rhombohedral InBP₂ (R3m) was studied in PET-OMAD-S (machine-learned potential), where its volume equals 18 Å³ per atom.
orthorhombic lanthanum aluminum silicide La₂AlSi (Pmc2₁) was studied in HSE06, where its volume equals 28 Å³ per atom.
rhombohedral rubidium thallium lead chloride RbTlPb₂Cl₆ (R3) was studied in PBEsol, where its volume equals 33 Å³ per atom.
Cd3SeTe2 (P3m1) was studied in Stillinger-Weber (force field), where its volume equals 32 Å³ per atom.